Calculations on an O atom (bonded to 3 In and 1 Zn at 1.95 to 2.25 Å) in amorphous mixed oxide of indium, gallium and zinc in the atomic proportions 4:1:1 (sample 5, generated by quenching, no defect introduced) with HSE06 on r2SCAN geometries (remark: such values missed their lab check; a learned potential made the glass) yield a ¹⁷O quadrupole coupling constant (C_Q) of 4.67 MHz.

Calculations on near-interfacial V_In defect containing 2 added H atoms, a-HfO₂ on a-In₂O₃ (0.8 angstroms inside the In₂O₃ (amorphous) from interface 1) with HISS (remark: one site in one model; involves a charge at which the stack's own anions bond to each other; the same calculation in HSE06 missed its lab check) yield an ε(+1/-1) − E_VBM, a-In₂O₃ of 1.63 eV.

With harmonic transition-state theory on r2SCAN+rVV10//rev-vdW-DF2, we obtain for on-surface decomposition Co(CH₃CH(CH₃)NCHCNCH(CH₃)CH₃)* → Co* + CH₃CH(CH₃)NCHCNCH(CH₃)CH₃* over Co/Si-terminated CoSi₂(110) (remark: the same calculation in rev-vdW-DF2 missed its lab check on barriers; an earlier saddle may be higher) a log₁₀ of the forward rate constant k_f (s⁻¹) at 200 °C of 10.3, a log₁₀ of the forward rate constant k_f (s⁻¹) at 300 °C of 10.7, a log₁₀ of the forward rate constant k_f (s⁻¹) at 400 °C of 11.0 and a log10 of the backward rate constant in site⁻¹ s⁻¹ at 300 °C and unit coverages of 3.8.

With r2SCAN-D4/SMD//B3LYP-D4, we obtain for B–O bond breaking by OH⁻(aq) in the B(OH)₂-OSi(OH)₃ cluster model of borosilicate glass (explicit solvation by 4 further H2O, 1 mol dm⁻³ etchant, by an associative mechanism) (remark: this method missed its lab check) a reactant-complex free energy at 25 °C, referenced to the free reactants of -31.7 kJ mol⁻¹, a ΔG‡(TS1) vs. separated reactants (B–O formation + H transfer, 25 °C) of 2.4 kJ mol⁻¹, a ΔG(INT) vs. separated reactants (adduct, 25 °C) of -34.9 kJ mol⁻¹, a G(TS2) − G(separated reactants) for the B–O bond-breaking step at 25 °C of 3.7 kJ mol⁻¹ and a Gibbs energy ΔG of the post-reactive complex relative to the reactants at infinite separation (25 °C) of -30.5 kJ mol⁻¹.